First-principles data

Calculations on Al2C2Hf3V in P3m1, trigonal with HSE12 yield a calculated Eg of 0.0 eV.
Calculations on BiCl6InLi2 in R-3, rhombohedral with PBEsol yield a B0 of 17 GPa.
Calculations on Si8TaW3 in Pmmm, orthorhombic with AM05 yield an average DOS within approximately ±0.4 eV of the Fermi level of 0.210 states/eV per atom.
With PET-OMat-S (machine-learned potential), we obtain for LiTi2As3 in P-4m2 a ΔEf of -0.6 eV per atom.